Within r2SCAN+rVV10, BaAgBi2 in P4/nmm is found to have an ε′(633 nm) of 0.40 and an imaginary permittivity ε″ at 633 nm of 3.2. Within r²SCAN, La2RuAg in Fm-3m is found to have an average Bader charge of La of 1.26 e, an average Bader charge of Ru of -1.59 e and an average Bader charge of Ag of -0.94 e. Ni6RhGe in C2/m was studied in r²SCAN, where its Rh-site Vzz equals 2.24 ×10²¹ V/m², its (Vxx − Vyy)/Vzz at the Rh site equals 0.49, its Ge-site Vzz equals 0.76 ×10²¹ V/m², its (Vxx − Vyy)/Vzz at the Ge site equals 0.34, its magnitude of e²qQ/h at the Ge site equals 3.61 MHz and its highest Ge NQR frequency equals 0.597 MHz. RbYSe2 in P6_3/mmc, No. 194 was studied in r2SCAN+rVV10, where its me* (∥ ab) equals 0.52 mₑ and its electron mass parallel to the c-axis equals 0.68 mₑ. Within r²SCAN, MnIrZn2 in Fm-3m, No. 225 is found to have an ωp of 4.74 eV, a Fermi-surface rms average of vF of 6.84 ×10⁵ m/s and an interconnect figure of merit ρλ of 15.4 ×10⁻¹⁶ Ω m². Na2MnCr2O6 in C2/m was studied in r2SCAN+U shifted to the HSE06 gap, where its n∞ equals 2.07, its high-frequency dielectric constant equals 4.27, its RI at 589 nm equals 2.15, its long-wavelength refractive-index anisotropy equals 0.267, its Δn(589 nm) equals 0.315 and its Abbe number (νd) equals 17. W4O4(PO4)5 in Cc was studied in r2SCAN+U, where its ΔEf equals -2.30 eV per atom. K2SrHgF8 in P2/m, No. 10 was studied in r²SCAN, where its magnetic moment equals 0.17 μ_B/atom. Within r²SCAN, La2Zn5Pb in Cmcm, No. 63 is found to have an average Bader volume of La of 23.6 Å^3, an average Bader volume of Zn of 18.8 Å^3 and an average Bader volume of Pb of 34.3 Å^3. ScMn6Ge6 in P6/mmm, No. 191 was studied in r²SCAN, where its ωp equals 2.06 eV, its Fermi-surface rms average of vF equals 3.23 ×10⁵ m/s, its interconnect figure of merit ρλ equals 39.2 ×10⁻¹⁶ Ω m², its minimum unscreened plasma frequency equals 1.29 eV, its max. plasma freq. equals 2.35 eV and its best-axis ρλ equals 30.6 ×10⁻¹⁶ Ω m². Within r²SCAN, FeRh4CuIn2 in P4/mmm is found to have a bulk resistivity times mean free path along the axis where the product is largest of 17.4 ×10⁻¹⁶ Ω m² and a transport spin polarisation of 47 %. Within r²SCAN, CaPdZn in Pnma, No. 62 is found to have a lightness in the CIE L*a*b* color space of 86, a CIELAB a* (+ red, − green) of -6, a yellowness (b*) of 11 and a colour coordinate C* (CIELAB) of 12. LiU3O8 in Amm2 was studied in r2SCAN+U, where its average Bader volume of Li equals 3.0 Å^3, its average Bader volume of U equals 15.4 Å^3 and its average Bader volume of O equals 15.3 Å^3. V5Ru6Si in P2/m, No. 10 was studied in r²SCAN, where its shear modulus of elasticity equals 109 GPa, its Young's modulus equals 287 GPa, its Poisson's ratio ν equals 0.32, its mass per unit volume equals 9.31 g/cm3, its bulk modulus equals 267 GPa and its universal elastic anisotropy index equals 0.40. Within HSE06, Pb2Cu3B4O11 in P2/c, No. 13 is found to have a theoretical bandgap energy of 3.92 eV. Within r²SCAN, BaCa2Ga2Al3 in P6_3/mmc, No. 194 is found to have an average interband ε₂ between 800 and 2500 nm of 33. K6Po2O in P-3m1, No. 164 was studied in r2SCAN+rVV10, where its nearest-neighbour bond length d(K–O) equals 2.59 Å and its nearest-neighbour bond length d(K–Po) equals 3.67 Å. La2NiPt6B in R-3m was studied in r²SCAN, where its logarithmic derivative of the magnetic moment with respect to volume equals 1.85 and its bulk modulus equals 155 GPa. Within r2SCAN+rVV10, ScPSe4 in P-1, No. 2 is found to have a rate of change of the band gap with pressure of -111 meV/GPa, a theoretical bandgap volume deformation potential αV of 2.21 eV, a theoretical logarithmic volume derivative of the minimum direct bandgap of 2.22 eV and a bulk modulus of 19.9 GPa. Within r²SCAN, RhIr2Te6 in C2/m, No. 12 is found to have an ε2 at 3 eV excluding the intraband (Drude) term of 20 and an ε2 at 5 eV excluding the intraband (Drude) term of 7.5. ScZr2P3 in Pnma, No. 62 was studied in r²SCAN, where its reflection dip wavelength λ_dip equals 630 nm and its reflectivity at the dip equals 32 %. Within r2SCAN+rVV10, Ga2BiAs in I-42d, No. 122 is found to have a Ga 4s orbital occupancy per atom of 1.1, a gallium 4s band centre (filled states only, Fermi level at zero) of -6.88 eV, a Ga 4p orbital occupancy per atom of 1.9, a Bi 6s orbital occupancy per atom of 1.5, a bismuth 6s band centre (filled states only, Fermi level at zero) of -11.08 eV and a Bi 6p orbital occupancy per atom of 3.3. Zn2(O2)F4 in C2/m, No. 12 was studied in r2SCAN+rVV10, where its electron effective mass m* equals 5.90 mₑ. Within r²SCAN, Sr2LaPtO6 in Fm-3m, No. 225 is found to have an average Bader volume of Sr of 18.8 Å^3, an average Bader volume of La of 16.8 Å^3, an average Bader volume of Pt of 11.2 Å^3 and an average Bader volume of O of 14.5 Å^3. Within HSE06, TlNiGaO4 in Imma is found to have a theoretical minimum direct band gap of 1.86 eV and a theoretical fundamental gap including spin–orbit effects of 1.87 eV. Within r²SCAN, ordered Ge0.4375Si0.5625 in P1, No. 1 is found to have an elastic stiffness C11 of 179 GPa, an elastic stiffness C12 of 25.5 GPa, an elastic stiffness C13 of 53.7 GPa, an elastic stiffness C22 of 179 GPa, an elastic stiffness C23 of 53.6 GPa and an elastic stiffness C33 of 150 GPa. Ca3MgAl in Pm-3m, No. 221 was studied in r²SCAN, where its density of electronic states at εF equals 0.64 per eV per atom. TaFeOsGa in F-43m, No. 216 was studied in r²SCAN, where its n-type DOS effective mass equals 6.4 mₑ, its effective density of states at the conduction band edge at 300 K equals 4e+20 cm⁻³, its energy separation to the next conduction band equals 0.00 eV, its effective mass of a hole (m*h) equals 0.37 mₑ, its mdh* equals 0.74 mₑ and its VB effective density of states at 300 K equals 1.6e+19 cm⁻³. Within r²SCAN, TiFe14Ga in Cmmm, No. 65 is found to have a saturation magnetization of 2.07 T and a Fermi-level spin polarization of -28 %. Within r²SCAN, Sr2MnCu3Ge4 in P-4m2, No. 115 is found to have a shear modulus of elasticity of 42.1 GPa, a Young's modulus of 106 GPa, a Poisson's ratio ν of 0.26, a mass per unit volume of 6.25 g/cm3, a bulk modulus of 75.1 GPa and a universal elastic anisotropy index of 0.15. Within r²SCAN, TlPd(SO4)2 in P-1, No. 2 is found to have a Tl 6s orbital occupancy per atom of 2.0, a DOS-weighted average of E − E_VBM over occupied Tl 6s states of -2.36 eV, a Tl 6p orbital occupancy per atom of 0.4, a DOS-weighted average of E − E_VBM over occupied Tl 6p states of -4.04 eV, a Pd 4d orbital occupancy per atom of 8.1 and a DOS-weighted average of E − E_VBM over occupied Pd 4d states of -2.88 eV. Within r²SCAN, YScCo2Ga in Imm2, No. 44 is found to have a shear modulus of elasticity of 35.9 GPa, a Young's modulus of 95.8 GPa, a Poisson's ratio ν of 0.34, a mass per unit volume of 6.23 g/cm3, a bulk modulus of 93.9 GPa and a universal elastic anisotropy index of 0.58.